DFT results

HSE06 hybrid DFT gives a silicon–vacancy defect pair (SiHf–VO) in monoclinic HfO₂ in P2₁/c, No. 14 (charge -1, spin 1/2, on the O site with 3 Hf at a mean 2.08 Å, about C1 symmetry, nucleus: Hf with 6 O at 2.02 to 2.20 Å, 3.42 Å from the atom with the most spin) (remark: the isotropic part lacks core polarization) an A_iso(¹⁷⁷Hf) of 29.5 MHz and an axial part (A∥ − A_iso)/2 of the ¹⁷⁷Hf hyperfine tensor of 2.31 MHz.
DD-PBE0 on HSE06 geometries gives a carbon–vacancy defect pair (CO–VO) in monoclinic HfZrO₄ in Pc, No. 7 (polar orthorhombic phase, Hf and Zr in alternate (001) planes, charge +1, spin 1/2, on the O site with 2 Hf and 2 Zr at a mean 2.19 Å and the O site with 2 Hf and 2 Zr at a mean 2.19 Å, about C1 symmetry, nucleus: Hf with 7 O at 2.03 to 2.26 Å, 4.45 Å from the atom with the most spin) (remark: this charge is never the stable one; the isotropic part lacks core polarization) an A_iso(¹⁷⁷Hf) of 17.4 MHz and an axial part (A∥ − A_iso)/2 of the ¹⁷⁷Hf hyperfine tensor of 1.42 MHz.